| crystal | symmetry | functional | result |
|---|---|---|---|
| Al3AsTe3 | Cm | r2SCAN+rVV10 | rms atomic displacement of aluminum per Cartesian direction at 0 K 0.054 Å; rms atomic displacement of arsenic per Cartesian direction at 0 K 0.043 Å; rms atomic displacement of tellurium per Cartesian direction at 0 K 0.041 Å |
| SnCdSbP | Cc | r2SCAN+rVV10 | rms atomic displacement of cadmium per Cartesian direction at 0 K 0.047 Å; rms atomic displacement of tin per Cartesian direction at 0 K 0.040 Å; rms atomic displacement of antimony per Cartesian direction at 0 K 0.041 Å; rms atomic displacement of phosphorus per Cartesian direction at 0 K 0.051 Å |
| Ga3AsSe3 | Cm | r2SCAN+rVV10 | rms atomic displacement of gallium per Cartesian direction at 0 K 0.044 Å; rms atomic displacement of arsenic per Cartesian direction at 0 K 0.041 Å; rms atomic displacement of selenium per Cartesian direction at 0 K 0.045 Å |
| TeSe2 | C2 | r2SCAN+rVV10 | rms atomic displacement of tellurium per Cartesian direction at 0 K 0.042 Å; rms atomic displacement of selenium per Cartesian direction at 0 K 0.048 Å |
| AuAgBaGeS4 | C2 | r2SCAN+rVV10 | rms atomic displacement of silver per Cartesian direction at 0 K 0.053 Å; rms atomic displacement of barium per Cartesian direction at 0 K 0.044 Å; rms atomic displacement of gold per Cartesian direction at 0 K 0.041 Å; rms atomic displacement of germanium per Cartesian direction at 0 K 0.042 Å; rms atomic displacement of sulfur per Cartesian direction at 0 K 0.055 Å |
| CrP2Se6 | R3 | r2SCAN+rVV10 | rms atomic displacement of chromium per Cartesian direction at 0 K 0.046 Å; rms atomic displacement of phosphorus per Cartesian direction at 0 K 0.048 Å; rms atomic displacement of selenium per Cartesian direction at 0 K 0.047 Å |
| Al2Se3 | Imm2 | r2SCAN+rVV10 | rms atomic displacement of aluminum per Cartesian direction at 0 K 0.053 Å; rms atomic displacement of selenium per Cartesian direction at 0 K 0.045 Å |
| CrK3O4 | Fmm2 | r2SCAN+U | rms atomic displacement of potassium per Cartesian direction at 0 K 0.063 Å; rms atomic displacement of chromium per Cartesian direction at 0 K 0.043 Å; rms atomic displacement of oxygen per Cartesian direction at 0 K 0.068 Å |
| SrScRuO6 | P312 | DFT-r2SCAN | rms atomic displacement of strontium per Cartesian direction at 0 K 0.044 Å; rms atomic displacement of scandium per Cartesian direction at 0 K 0.051 Å; rms atomic displacement of ruthenium per Cartesian direction at 0 K 0.036 Å; rms atomic displacement of oxygen per Cartesian direction at 0 K 0.062 Å |
| ZnSiAs2 | R3m | DFT-r2SCAN | rms atomic displacement of zinc per Cartesian direction at 0 K 0.049 Å; rms atomic displacement of silicon per Cartesian direction at 0 K 0.051 Å; rms atomic displacement of arsenic per Cartesian direction at 0 K 0.042 Å |
| SbO2F | Cc | DFT-r2SCAN | rms atomic displacement of antimony per Cartesian direction at 0 K 0.029 Å; rms atomic displacement of oxygen per Cartesian direction at 0 K 0.057 Å; rms atomic displacement of fluorine per Cartesian direction at 0 K 0.059 Å |
| SnAg2SrSe2S2 | C2 | r2SCAN+rVV10 | rms atomic displacement of silver per Cartesian direction at 0 K 0.053 Å; rms atomic displacement of strontium per Cartesian direction at 0 K 0.052 Å; rms atomic displacement of tin per Cartesian direction at 0 K 0.040 Å; rms atomic displacement of selenium per Cartesian direction at 0 K 0.047 Å; rms atomic displacement of sulfur per Cartesian direction at 0 K 0.058 Å |
| AgAlGeSe4 | I-4 | r2SCAN+rVV10 | rms atomic displacement of silver per Cartesian direction at 0 K 0.052 Å; rms atomic displacement of aluminum per Cartesian direction at 0 K 0.053 Å; rms atomic displacement of germanium per Cartesian direction at 0 K 0.043 Å; rms atomic displacement of selenium per Cartesian direction at 0 K 0.046 Å |
| CdBeTe2 | Cm | r2SCAN+rVV10 | rms atomic displacement of cadmium per Cartesian direction at 0 K 0.046 Å; rms atomic displacement of beryllium per Cartesian direction at 0 K 0.073 Å; rms atomic displacement of tellurium per Cartesian direction at 0 K 0.040 Å |
| YMn3(BO3)4 | R3 | r2SCAN+U | rms atomic displacement of yttrium per Cartesian direction at 0 K 0.037 Å; rms atomic displacement of manganese per Cartesian direction at 0 K 0.038 Å; rms atomic displacement of boron per Cartesian direction at 0 K 0.052 Å; rms atomic displacement of oxygen per Cartesian direction at 0 K 0.057 Å |
| Ga2CuAgTe2Se2 | C2 | r2SCAN+rVV10 | rms atomic displacement of silver per Cartesian direction at 0 K 0.052 Å; rms atomic displacement of copper per Cartesian direction at 0 K 0.055 Å; rms atomic displacement of gallium per Cartesian direction at 0 K 0.046 Å; rms atomic displacement of tellurium per Cartesian direction at 0 K 0.040 Å; rms atomic displacement of selenium per Cartesian direction at 0 K 0.044 Å |
| AgSn2As3 | Cc | r2SCAN+rVV10 | rms atomic displacement of silver per Cartesian direction at 0 K 0.050 Å; rms atomic displacement of tin per Cartesian direction at 0 K 0.041 Å; rms atomic displacement of arsenic per Cartesian direction at 0 K 0.045 Å |
| GaZn2AgSe4 | Pm | DFT-r2SCAN | rms atomic displacement of silver per Cartesian direction at 0 K 0.055 Å; rms atomic displacement of zinc per Cartesian direction at 0 K 0.051 Å; rms atomic displacement of gallium per Cartesian direction at 0 K 0.045 Å; rms atomic displacement of selenium per Cartesian direction at 0 K 0.045 Å |
| SnAg2BaSe4 | I222 | r2SCAN+rVV10 | rms atomic displacement of silver per Cartesian direction at 0 K 0.056 Å; rms atomic displacement of barium per Cartesian direction at 0 K 0.044 Å; rms atomic displacement of tin per Cartesian direction at 0 K 0.040 Å; rms atomic displacement of selenium per Cartesian direction at 0 K 0.047 Å |
| MgSnAsP | Cc | r2SCAN+rVV10 | rms atomic displacement of magnesium per Cartesian direction at 0 K 0.061 Å; rms atomic displacement of tin per Cartesian direction at 0 K 0.039 Å; rms atomic displacement of arsenic per Cartesian direction at 0 K 0.044 Å; rms atomic displacement of phosphorus per Cartesian direction at 0 K 0.052 Å |
| VGa3O7 | R3m | DFT-r2SCAN | rms atomic displacement of gallium per Cartesian direction at 0 K 0.037 Å; rms atomic displacement of vanadium per Cartesian direction at 0 K 0.037 Å; rms atomic displacement of oxygen per Cartesian direction at 0 K 0.061 Å |
| SrRuTeO6 | P312 | DFT-r2SCAN | rms atomic displacement of strontium per Cartesian direction at 0 K 0.042 Å; rms atomic displacement of ruthenium per Cartesian direction at 0 K 0.033 Å; rms atomic displacement of tellurium per Cartesian direction at 0 K 0.031 Å; rms atomic displacement of oxygen per Cartesian direction at 0 K 0.058 Å |
| ZnCuAgGeTe4 | I-4 | r2SCAN+rVV10 | rms atomic displacement of silver per Cartesian direction at 0 K 0.051 Å; rms atomic displacement of copper per Cartesian direction at 0 K 0.052 Å; rms atomic displacement of zinc per Cartesian direction at 0 K 0.052 Å; rms atomic displacement of germanium per Cartesian direction at 0 K 0.044 Å; rms atomic displacement of tellurium per Cartesian direction at 0 K 0.041 Å |
| Cu2HgGeTe3S | Cm | r2SCAN+rVV10 | rms atomic displacement of copper per Cartesian direction at 0 K 0.053 Å; rms atomic displacement of mercury per Cartesian direction at 0 K 0.044 Å; rms atomic displacement of germanium per Cartesian direction at 0 K 0.043 Å; rms atomic displacement of tellurium per Cartesian direction at 0 K 0.040 Å; rms atomic displacement of sulfur per Cartesian direction at 0 K 0.052 Å |
| AgZnInTe3 | Cm | r2SCAN+rVV10 | rms atomic displacement of silver per Cartesian direction at 0 K 0.053 Å; rms atomic displacement of zinc per Cartesian direction at 0 K 0.052 Å; rms atomic displacement of indium per Cartesian direction at 0 K 0.044 Å; rms atomic displacement of tellurium per Cartesian direction at 0 K 0.042 Å |
| MnOHCl | Pnma | r2SCAN+U+rVV10 | rms atomic displacement of manganese per Cartesian direction at 0 K 0.053 Å; rms atomic displacement of oxygen per Cartesian direction at 0 K 0.063 Å; rms atomic displacement of hydrogen per Cartesian direction at 0 K 0.147 Å; rms atomic displacement of chlorine per Cartesian direction at 0 K 0.059 Å |
| Sn2Zn2Sb3As | C2 | r2SCAN+rVV10 | rms atomic displacement of zinc per Cartesian direction at 0 K 0.050 Å; rms atomic displacement of tin per Cartesian direction at 0 K 0.040 Å; rms atomic displacement of antimony per Cartesian direction at 0 K 0.040 Å; rms atomic displacement of arsenic per Cartesian direction at 0 K 0.043 Å |
| In4HgAs4Se | R3m | r2SCAN+rVV10 | rms atomic displacement of mercury per Cartesian direction at 0 K 0.048 Å; rms atomic displacement of indium per Cartesian direction at 0 K 0.043 Å; rms atomic displacement of arsenic per Cartesian direction at 0 K 0.044 Å; rms atomic displacement of selenium per Cartesian direction at 0 K 0.046 Å |
| CaN | C2/m | DFT-r2SCAN | rms atomic displacement of calcium per Cartesian direction at 0 K 0.048 Å; rms atomic displacement of nitrogen per Cartesian direction at 0 K 0.064 Å |
| Ni2AgTeO6 | P1 | r2SCAN+U | rms atomic displacement of silver per Cartesian direction at 0 K 0.036 Å; rms atomic displacement of nickel per Cartesian direction at 0 K 0.040 Å; rms atomic displacement of tellurium per Cartesian direction at 0 K 0.029 Å; rms atomic displacement of oxygen per Cartesian direction at 0 K 0.055 Å |
| CaSc2MoO6 | P1 | r2SCAN+U | rms atomic displacement of calcium per Cartesian direction at 0 K 0.047 Å; rms atomic displacement of scandium per Cartesian direction at 0 K 0.041 Å; rms atomic displacement of molybdenum per Cartesian direction at 0 K 0.032 Å; rms atomic displacement of oxygen per Cartesian direction at 0 K 0.055 Å |
| NiCrO4·H2O | C2/c | r2SCAN+U | rms atomic displacement of nickel per Cartesian direction at 0 K 0.043 Å; rms atomic displacement of chromium per Cartesian direction at 0 K 0.040 Å; rms atomic displacement of oxygen per Cartesian direction at 0 K 0.063 Å; rms atomic displacement of hydrogen per Cartesian direction at 0 K 0.131 Å |